Simulation summary

crystal, space group, system, theory, remark, result
additional C atom in a-Ti35Si22N43, -, "in one cell, at the highest saddle of the easiest endless path, with nearby atoms Si 1.87, Ti 1.97, Ti 1.98 Å away", r2SCAN meta-GGA, a learned potential made the glass, "imaginary vibrational frequency of C in the fixed host, lowest of three modes 169 1/cm; vibrational wavenumber of C in the frozen host (intermediate of three modes) 586 1/cm; vibrational frequency ν_max of C (highest of 3 modes, fixed host) 786 1/cm"
monoclinic HfO2(001) on amorphous SiO2, -, O atom (bonded to 1 Si at 1.67 Å and 2 Hf at 2.12 to 2.31 Å; 5.3 Å from the defect's centre; 0.5 Å into the monoclinic HfO2 from the interface) at an O vacancy (charge 0; 1.9 Å into the amorphous SiO2 from the interface) in a stack, PBEsol ΔSCF on HSE06 geometries, atoms' shifts narrowly missed their lab check; one small model of the interface, XPS binding-energy shift of O 1s from the same atom's defect-free value -0.04 eV; initial-state O 1s binding energy shift relative to the same atom in the defect-free structure -0.04 eV; final-state contribution to the O 1s core-level shift relative to the same atom without the defect 0.00 eV
amorphous indium gallium oxide with an atomic In:Ga ratio of 1:2, -, "O atom (of a hydroxyl; neighbours Ga at 1.90 Å (which has 4 O), Ga at 1.94 Å (4 O); H at 0.979 Å; 0.98 Å from the defect) at interstitial H (charge +1; as a hydroxyl; nearest metals Ga at 2.4 Å, Ga at 2.4 Å, Ga at 3.0 Å, Ga at 3.1 Å and In at 3.4 Å)", HSE06 on r²SCAN geometries, such values missed their lab check; a learned potential made the glass, ¹⁷O quadrupole coupling C_Q (eQV_zz/h) 8.44 MHz; asymmetry η_Q of the quadrupole coupling tensor 0.45
H-covered InN(000-1) surface, -, "reaction H* + H* → H2(g) (recombinative desorption) at two neighbouring top atoms (N-H and N-H), 0.75 ML H coverage, 1.30 nm² surface cell", RPBE//r²SCAN+rVV10, not checked against measurements; its electronic state is in doubt, "ΔE(ads. products), pre-desorption reaction energy 4.52 eV; desorption energy of the gaseous product -0.03 eV"
H-passivated Si(100)-2×1 surface made up of H–Si–Si–H dimers, -, "band of the rock of CH3 bonded to Si (mixed with the antisymmetric Si-C stretch of CH3 bonded to Si; the 2nd highest in wavenumber of 3 such; 2 modes per cell) at the reacting site after the step Si-H* + SiMe3Cl → Si-SiMe3* + HCl, in-plane cell area of 1.2 nm²", r²SCAN+rVV10, not checked against measurements; the product may have lower forms, per-cell infrared absorption intensity for light polarized normal to the surface 0.3 km/mol
N* on W(100), -, "N coverage 1.2 atoms/nm², lowest-energy site", RPBE on rescaled rev-vdW-DF2 geometries, the same calculation in rev-vdW-DF2 missed its lab check on pure metals, "N chemisorption energy (gas ref. NH3 − 3/2 H2, exothermic negative) -0.82 eV"
zinc-blende boron phosphide, F-43m, scandium-on-boron substitution (ScB), HSE06 hybrid DFT, a charge may not be stable, most positive stable charge state 2 e
Rh(cod)Cp adsorbed on Rh(211) precovered with 7.9 O per nm², -, "1.78 nm² cell, cod: 1,5-cyclooctadiene", rev-vdW-DF2, -, net adsorbate charge (Bader partitioning of the electron density) 0.20 e; adsorption-induced work function change -0.93 eV; top harmonic vibrational frequency of the adsorbed species 3074 1/cm
"zb-Al0.67Sc0.33N:Ca,Si with Ca on 2.08% and Si on 2.08% of cation sites", -, "σ = 0, single SQS configuration, Al30Sc16SiCaN48", DFT-LDA, not checked against measurements, relative energy (wurtzite phase = 0) 110.5 meV per formula unit
bixbyite In2O3, Ia-3, "Br on O's site, net spin 1 μB at charge +2 and 0 μB at charge +1", HSE06 hybrid DFT, the host itself traps this carrier about as well, (2+/+) charge transition level above the VBM 0.37 eV; (2+/+) charge transition level below the CBM 2.23 eV
hydroxylated (-111) face of monoclinic-phase HfO2 bearing 2.3 terminal and 2.3 bridging OH groups per square nanometer, -, "C atom (in C8H20N2OTa; bonded to N and 3 C) of the adsorbed product of the step O-Ta(NtBu)(NEt2)2* + H2O → O-Ta(NtBu)(NEt2)(OH)* + HNEt2 (earlier: Ta(NtBu)(NEt2)3 binds at O-H and loses NEt2 as HNEt2), θ = 0.76 nm⁻²", HSE06 ΔSCF on r²SCAN+rVV10 geometries, not checked against measurements; the product may have lower forms, core-level C 1s binding-energy shift (relative to C bonded to N and 3 C in gaseous Ta(NtBu)(NEt2)3) -0.15 eV
amorphous indium zinc oxide with an atomic In:Zn ratio of 1:1, -, "Zn atom (bonded to 4 O; 3.27 Å from the defect) at an O vacancy holding one H (charge +1; as H on metal; the missing O was bonded to 3 In; nearest metals In at 1.9 Å, In at 2.3 Å, In at 2.6 Å, Zn at 3.3 Å and Zn at 3.3 Å)", r2SCAN meta-GGA, such values missed their lab check; a learned potential made the glass; includes a lasting rearrangement of the glass, nuclear quadrupole coupling constant C_Q of ⁶⁷Zn 29.9 MHz; asymmetry η_Q of the quadrupole coupling tensor 0.57
a shorted capacitor of polar (Pca21) Hf0.5Zr0.5O2 (001) between RuAl(110) electrodes, -, "8 cation planes thick, ordered alloy, CsCl-type RuAl strained to fit the film, abrupt single-domain model, polarization counted from cubic fluorite, with 1 O removed for each outermost cation at its top interface, polarized away from the top interface", PBEsol on r²SCAN+rVV10 geometries, not checked against measurements; includes any change in the interface's reconstruction, "ΔE vs. stoichiometric interface (ref. O2, 0 K, no correction) 3.60 eV per O removed"
bare β-Si3N4(0001), -, "C atom (in C8H19N2Si; bonded to 3 H and C; one of 6 alike) of reacted SiH2(NHtBu)2 (split into C8H19N2Si (on N and Si), H (on Si) and 2 × H (on N)), coverage 0.67 per nm²", r²SCAN+rVV10, "the surface is metastable, as it has a lower form; other products may be lower", bonded C–H distance 1.09 Å; C–C bond length 1.54 Å; height h above the top non-H atom of the adsorbate-free slab 2.0 Å
a-Y2Si2O7, -, "reaction Si-O + HF → Si-F + H-O of one molecule with one Si-O bond, one reaction site chosen for a low transition state: 1.61 Å bond, attacked Si 4-fold coordinated by O, leaving O linked to 1 Si and 2 Y, making angles of 88° and 141° with the bond", r²SCAN+rVV10, this method missed its lab check on reaction energies; a learned potential made the glass; other bonds change too; the search is unsure in glasses with a metal; the molecule splits at another bond first; the attacked bond doesn't fully break, "energy change on reaction, starting from the free gas and the gas-free glass (negative when favoured) -0.50 eV"
Ti3SiC2 (titanium silicon carbide), P6_3/mmc, "interstitial oxygen (O_i), lowest-energy site, O referenced to gas-phase O2", r²SCAN+rVV10 on rescaled r²SCAN geometries, "not checked against measurements; the lowest interstitial has a host atom off its site, which may take a high barrier to reach", E_sol (no ZPE) -2.83 eV; zero-point-corrected dissolution energy (zero-point term from r²SCAN) -2.80 eV